W2Rh9Zn (space group P4/mmm, no. 123)
functional: LDA
D(E) averaged from about 0.4 eV below to about 0.4 eV above EF: 0.785 states/eV per atom

Co5Pt6Cu, (010) film, ~11 Å thick ({110} of the parent tetragonal lattice)
functional: r2SCAN
net magnetic moment μ: 1.1 μ_B/atom

MgYGe (space group I4/mmm, no. 139)
functional: HSE06
D(E) averaged from about 0.4 eV below to about 0.4 eV above EF: 0.269 states/eV per atom

ZrTaAg(100) (space group P4/nmm, no. 129), 8.5 Å thick film
functional: TASK
work function φ: 3.0 eV

GeSi4C2 (space group Cm, no. 8), Al-on-Si substitution (site 5 of 8), substituted fraction x = 1/24
functional: r2SCAN
cell parameter a: 5.830 angstrom
lattice constant b: 3.366 angstrom
length of lattice vector c: 20.62 angstrom
average distance from the impurity site to the 4 nearest atoms: 2.319 angstrom
change in average atomic volume: 0.096 %

GdTiO3 (space group Pnma), (100) surface, 11.2 Å film
functional: PBEsol
remark: doubtful
net magnetic moment μ: 1.2 μ_B/atom

Zr2PdGa (space group P4/mmm, no. 123)
functional: PBEsol
D(E) averaged from about 0.4 eV below to about 0.4 eV above EF: 0.741 states/eV per atom
shear modulus (VRH average): 49.93 GPa
VRH Young's modulus: 133.0 GPa
elastic constant C11: 168.4 GPa
elastic constant C12: 94.29 GPa
elastic constant C13: 118.1 GPa

ScCuSe2 (space group P3m1), Ni substituting for Cu, 1 in 9
functional: HSE06
calculated largest spacing between adjacent energy levels near the Fermi level: 1.341 eV
calculated HOMO-LUMO gap: 0.000 eV

InGa4AlSb6 (space group Cm, no. 8), neutral Sb vacancy (site 2 of 4), calculated in a cell of 36 atoms
functional: PBEsol
calculated HOMO-LUMO gap: 0.000 eV

Hf2Zr2S5Se3 (space group P3m1, no. 156), P-on-S substitution (site 5 of 5), substituted fraction x = 1/15
functional: rVV10
ΔE_sub: 2.7 eV

FeSi2(001) (space group P4/mmm, no. 123), 15.3 Å thick film
functional: r2SCAN
calculated electronic band gap: 0.0 eV
observed: bulk FeSi2 (β, Cmce): band gap 0.85 eV (direct)

MoNi3 (space group P63/mmc, no. 194), neutral Ni vacancy, 24-atom supercell, Ni-rich conditions
functional: r2SCAN
defect formation enthalpy ΔHf: 1.7 eV

Bi2O2S (space group Pnnm), (100) surface, 7.6 Å film
functional: SOGGA
remark: doubtful: it includes the strain energy of another functional's geometry
surface formation energy: 0.6 J/m2

Ga4P3Sb (space group I-42m), (100) surface, 14.0 Å film
functional: PBEsol
ionization potential (IP): 4.7 eV

Sc4TiN5 (space group I4/mmm), neutral Ti vacancy, 50-atom cell
functional: PBEsol
D(E) averaged from about 0.4 eV below to about 0.4 eV above EF: 0.081 states/eV per atom

Ga7P4Sb3 (space group Cm), Si substituting for Sb (site 1 of 3), 1 in 9
functional: LDA
calculated HOMO-LUMO gap: 0.000 eV